According to CCSD(T)//ωB97X-D3(BJ), the gas-phase dissociative electron attachment e⁻ + n-C4H10 → nBu + H⁻ (parent molecule: butane) (remark: not checked against measurements) has a thermochemical threshold at 0 K of 3.57 eV. At the ωB97M-V//ωB97X-D3(BJ) level, the gas-phase reaction e + RhClBr → RhBr + Cl⁺ + 2e (remark: not checked against measurements) shows a thermochemical threshold at 0 K of 15.96 eV. At the ωB97M-V//ωB97X-D3(BJ) level, the gas-phase dissociative ionization e⁻ + V(NEtMe)2 → V(NEtMe) + NEtMe⁺ (rearranged) + 2 e⁻ (remark: not checked against measurements) shows a thermochemical threshold at 0 K of 8.48 eV. At the ωB97M-V//ωB97X-D3(BJ) level, the gas-phase reaction e + InH<sub>3</sub>(PH<sub>3</sub>) → InH<sub>2</sub>(PH<sub>3</sub>) + H⁺ + 2e (remark: not checked against measurements) shows a thermochemical threshold at 0 K of 16.58 eV. At the r2SCAN-D4//ωB97X-D3(BJ) level, the gas-phase ion-pair formation e⁻ + Si(iBu)Cl3 → Si(iBu)Cl2⁺ + Cl⁻ + e⁻ (remark: not checked against measurements) shows a thermochemical threshold at 0 K of 8.07 eV. At the r2SCAN-D4//ωB97X-D3(BJ) level, the gas-phase ion-pair formation e⁻ + Ta(NH2) → Ta⁺ + NH2⁻ + e⁻ (remark: not checked against measurements; an atom's spin-orbit lowering may be too small) shows a thermochemical threshold at 0 K of 10.84 eV. According to PBE0-D3(BJ)//ωB97X-D3(BJ), the gas-phase dissociative ionization e⁻ + MnOF2 → MnOF⁺ + F + 2 e⁻ (remark: not checked against measurements) has a thermochemical threshold at 0 K of 14.33 eV. At the PBE0-D3(BJ)//ωB97X-D3(BJ) level, dissociative electron ionisation of an isolated TaOF<sub>2</sub> molecule into TaOF⁺, atomic fluorine and 2 outgoing electrons (remark: not checked against measurements) shows a thermochemical threshold at 0 K of 14.75 eV. According to r2SCAN-D4//ωB97X-D3(BJ), the gas-phase dissociative ionization e⁻ + InMe(NH2)2 → InMe(NH2) + NH2⁺ + 2 e⁻ (remark: not checked against measurements) has a thermochemical threshold at 0 K of 13.97 eV. According to CCSD(T)//ωB97X-D3(BJ), the gas-phase dissociative ionization e⁻ + GaMeF → GaF⁺ + CH3 + 2 e⁻ (remark: not checked against measurements) has a thermochemical threshold at 0 K of 11.30 eV. According to ωB97M-V//ωB97X-D3(BJ), the gas-phase dissociative electron attachment e⁻ + MgCl(SMe) → Mg(SMe) + Cl⁻ (remark: not checked against measurements) has a thermochemical threshold at 0 K of 1.25 eV. At the ωB97M-V//ωB97X-D3(BJ) level, the formation of the HOCH⁺/O⁻ ion pair in electron collisions with free HCOOH molecules (parent molecule: formic acid) (remark: not checked against measurements) shows a thermochemical threshold at 0 K of 14.90 eV. According to ωB97M-V//ωB97X-D3(BJ), the gas-phase dissociative ionization e⁻ + InMe3(NMe3) → InMe3 + NMe3⁺ + 2 e⁻ (remark: not checked against measurements) has a thermochemical threshold at 0 K of 8.57 eV. According to B2GP-PLYP-D3(BJ)//ωB97X-D3(BJ), the gas-phase dissociative ionization e⁻ + Ge(tBu)Cl3 → GeCl3⁺ + tBu + 2 e⁻ (remark: not checked against measurements) has a thermochemical threshold at 0 K of 11.65 eV. At the B2GP-PLYP-D3(BJ)//ωB97X-D3(BJ) level, the gas-phase dissociative ionization e⁻ + InMe(NMe2) → In(NMe2)⁺ + CH3 + 2 e⁻ (remark: not checked against measurements) shows a thermochemical threshold at 0 K of 7.55 eV. At the ωB97M-V//ωB97X-D3(BJ) level, the dissociative attachment process e + RhCl(OH) → Cl⁻ + Rh(OH) in the gas phase (remark: not checked against measurements) shows a thermochemical threshold at 0 K of -0.16 eV. At the r2SCAN-D4//ωB97X-D3(BJ) level, the gas-phase dissociative electron attachment e⁻ + InCl2(OMe) → InCl(OMe) + Cl⁻ (remark: not checked against measurements) shows a thermochemical threshold at 0 K of 0.03 eV. At the ωB97M-V//ωB97X-D3(BJ) level, the gas-phase ion-pair formation e⁻ + CoMe → Co⁺ + CH3⁻ + e⁻ (remark: not checked against measurements; the double hybrid and the other functionals disagree) shows a thermochemical threshold at 0 K of 9.81 eV. At the PBE0-D3(BJ)//ωB97X-D3(BJ) level, the gas-phase dissociative electron attachment e⁻ + InO2 → InO⁻ + O (remark: not checked against measurements) shows a thermochemical threshold at 0 K of 0.26 eV. According to PBE0-D3(BJ)//ωB97X-D3(BJ), the gas-phase ion-pair formation e⁻ + Mg(OH)(OtBu) → Mg(OH)⁻ + OtBu⁺ (rearranged) + e⁻ (remark: not checked against measurements) has a thermochemical threshold at 0 K of 8.66 eV. At the r2SCAN-D4//ωB97X-D3(BJ) level, the gas-phase dissociative ionization e⁻ + Ir(hfac)(CO) → Ir(CO)⁺ + hfac + 2 e⁻ (hfac: hexafluoroacetylacetonato) (remark: not checked against measurements) shows a thermochemical threshold at 0 K of 12.63 eV. According to ωB97M-V//ωB97X-D3(BJ), the gas-phase ion-pair formation e⁻ + MgCl(OiPr) → Mg(OiPr)⁺ (rearranged) + Cl⁻ + e⁻ (remark: not checked against measurements) has a thermochemical threshold at 0 K of 8.30 eV. At the PBE0-D3(BJ)//ωB97X-D3(BJ) level, the gas-phase ion-pair formation e⁻ + Nb(SH)4 → Nb(SH)3⁺ + SH⁻ + e⁻ (remark: not checked against measurements) shows a thermochemical threshold at 0 K of 8.66 eV. At the CCSD(T)//ωB97X-D3(BJ) level, the gas-phase dissociative ionization e⁻ + GaHCl2 → GaHCl + Cl⁺ + 2 e⁻ (remark: not checked against measurements) shows a thermochemical threshold at 0 K of 17.26 eV. At the CCSD(T)//ωB97X-D3(BJ) level, the gas-phase dissociative ionization e⁻ + SiMeBr → SiBr + CH3⁺ + 2 e⁻ (remark: not checked against measurements) shows a thermochemical threshold at 0 K of 12.87 eV. According to r2SCAN-D4//ωB97X-D3(BJ), the gas-phase dissociative ionization e⁻ + Mg(NH2)(NEtMe) → Mg(NEtMe) + NH2⁺ + 2 e⁻ (remark: not checked against measurements) has a thermochemical threshold at 0 K of 14.44 eV. According to ωB97M-V//ωB97X-D3(BJ), the gas-phase dissociative ionization e⁻ + MgI(OH) → Mg(OH) + I⁺ + 2 e⁻ (remark: not checked against measurements) has a thermochemical threshold at 0 K of 13.78 eV. At the ωB97M-V//ωB97X-D3(BJ) level, the gas-phase reaction e + AuCl(CO) → Au(CO) + Cl⁺ + 2e (remark: not checked against measurements) shows a thermochemical threshold at 0 K of 17.66 eV. At the r2SCAN-D4//ωB97X-D3(BJ) level, the gas-phase dissociative ionization e⁻ + CoCp(CNMe) → CoCp⁺ + CNMe + 2 e⁻ (CNMe: methyl isocyanide) (remark: not checked against measurements) shows a thermochemical threshold at 0 K of 9.25 eV. According to r2SCAN-D4//ωB97X-D3(BJ), the gas-phase dissociative ionization e⁻ + Zr(NH2)(NMe2)2 → Zr(NH2)(NMe2)⁺ + NMe2 + 2 e⁻ (remark: not checked against measurements) has a thermochemical threshold at 0 K of 9.43 eV. According to r2SCAN-D4//ωB97X-D3(BJ), the dissociative attachment process e + CoOCl<sub>2</sub> → O⁻ + CoCl<sub>2</sub> in the gas phase (remark: not checked against measurements) has a thermochemical threshold at 0 K of 1.39 eV. According to r2SCAN-D4//ωB97X-D3(BJ), the gas-phase dissociative ionization e⁻ + MoO(NMe2)2 → MoO(NMe2) + NMe2⁺ + 2 e⁻ (remark: not checked against measurements; a ground state's spin is unsure; the ion is taken intact, though it has a lower isomer) has a thermochemical threshold at 0 K of 11.65 eV.